amorphous In-Ga-Zn-O (In:Ga:Zn = 1:3:2), O atom (bonded to 2 In and 1 Ga; 2.57 Å from the defect) at an O vacancy (charge +2; the missing O was bonded to 1 In and 2 Ga; nearest metals Ga at 2.3 Å, In at 2.3 Å, Ga at 2.8 Å, Ga at 3.2 Å and Ga at 3.2 Å) by r2SCAN meta-GGA (remark: such values missed their lab check; a learned potential made the glass) => C_Q(¹⁷O) 6.60 MHz, quadrupolar asymmetry parameter ηQ 0.85
amorphous In-Ga-Zn-O (In:Ga:Zn = 10:1:1), O atom (bonded to 3 In at 2.10 to 2.20 Å), sample 4, generated by quenching, no defect introduced by r2SCAN meta-GGA (remark: such values missed their lab check; a learned potential made the glass) => C_Q(¹⁷O) 5.23 MHz, quadrupolar asymmetry parameter ηQ 0.61
low-density non-crystalline InGaZnO₄ (mass density 5.53 g/cm³), O atom (bonded to 3 In and 1 Zn; 2.75 Å from the defect) at an O vacancy holding one H (charge -1; as H on metal; the missing O was bonded to 2 In and 1 Zn; nearest metals In at 2.0 Å, In at 2.1 Å, Zn at 2.7 Å, Zn at 3.5 Å and In at 3.6 Å) by LAK on r2SCAN geometries (remark: such values missed their lab check; a learned potential made the glass; it may ionize in a larger cell; metals trap two of the electrons, and in HSE06 such forms are almost never as stable as charge +1) => C_Q(¹⁷O) -2.10 MHz
am-In₂O₃, O atom (bonded to 4 In; 2.72 Å from the defect) at an O vacancy (charge 0; the missing O was bonded to 4 In; nearest metals In at 1.6 Å, In at 1.8 Å, In at 2.4 Å, In at 2.5 Å and In at 3.7 Å) by LAK on r2SCAN geometries (remark: such values missed their lab check; a learned potential made the glass) => C_Q(¹⁷O) -3.86 MHz
amorphous In-Ga-Zn oxide (In:Ga:Zn = 1:1:2), O atom (bonded to 2 Ga and 1 Zn; 2.66 Å from the defect) at an O vacancy (charge +2; the missing O was bonded to 2 In and 1 Ga; nearest metals In at 2.2 Å, Ga at 2.5 Å, In at 2.5 Å, Zn at 3.4 Å and In at 3.9 Å) by r2SCAN meta-GGA (remark: such values missed their lab check; a learned potential made the glass; includes a lasting rearrangement of the glass) => C_Q(¹⁷O) 4.90 MHz, quadrupolar asymmetry parameter ηQ 0.50
amorphous oxide of In and Ga in the atomic ratio 2:1, O atom (bonded to 1 In and 2 Ga; 2.85 Å from the defect) at an O vacancy holding one H (charge +1; as H on metal; the missing O was bonded to 1 In and 2 Ga; nearest metals Ga at 2.1 Å, Ga at 2.5 Å, In at 3.1 Å, Ga at 3.2 Å and Ga at 3.6 Å) by LAK on r2SCAN geometries (remark: such values missed their lab check; a learned potential made the glass) => C_Q(¹⁷O) 5.24 MHz
amorphous In-Ga-Zn-O (In:Ga:Zn = 3:1:2), O atom (bonded to 1 In, 1 Ga and 2 Zn; 2.72 Å from the defect) at an O vacancy holding one H (charge +1; as H on metal; the missing O was bonded to 2 In, 1 Ga and 1 Zn; nearest metals Zn at 2.0 Å, In at 2.1 Å, Ga at 2.3 Å, In at 2.5 Å and Zn at 3.2 Å) by LAK on r2SCAN geometries (remark: such values missed their lab check; a learned potential made the glass) => C_Q(¹⁷O) 2.98 MHz
amorphous In-Ga-Zn-O (In:Ga:Zn = 5:1:6), O atom (bonded to 1 Ga and 3 Zn at 1.86 to 2.27 Å), sample 1, generated by quenching, no defect introduced by HSE06 on r2SCAN geometries (remark: such values missed their lab check; a learned potential made the glass) => C_Q(¹⁷O) 2.86 MHz